DFT results

CuKCl2 (No. 122), (001)-plane biaxial strain: +1.5% | AM05+U | orientationally averaged electronic relative permittivity ε_r,∞: 3.098 | long-wavelength index of refraction (isotropic average): 1.760
Al2InAs2P (No. 8) | GGA-PBEsol (remark: doubtful) | orientationally averaged electronic relative permittivity ε_r,∞: 10.29 | long-wavelength index of refraction (isotropic average): 3.207
HgAcO6I (No. 149), (0001)-plane biaxial strain: +1.5% | r2SCAN+D3(BJ) | orientationally averaged electronic relative permittivity ε_r,∞: 3.887 | long-wavelength index of refraction (isotropic average): 1.972 | birefringence (n_e − n_o): -0.171
K3ClBr2 (No. 164) | DFT-LDA | orientationally averaged electronic relative permittivity ε_r,∞: 2.555 | long-wavelength index of refraction (isotropic average): 1.598 | birefringence (n_e − n_o): -0.002
VAgF6 (No. 12), +2% strain applied along the [010] axis | GGA-PBEsol (remark: doubtful) | orientationally averaged electronic relative permittivity ε_r,∞: 4.478 | long-wavelength index of refraction (isotropic average): 2.116
Sr2Ca4TeS5 (C2) | r²SCAN | orientationally averaged electronic relative permittivity ε_r,∞: 4.730 | long-wavelength index of refraction (isotropic average): 2.175
SrGa2O4 (Fd-3m) | r2SCAN+D4 | orientationally averaged electronic relative permittivity ε_r,∞: 3.791 | long-wavelength index of refraction (isotropic average): 1.947 | birefringence (n_e − n_o): 0.000
CdZn2BeSeTe3 (No. 6), at 8 GPa | HLE16 | orientationally averaged electronic relative permittivity ε_r,∞: 6.115 | long-wavelength index of refraction (isotropic average): 2.473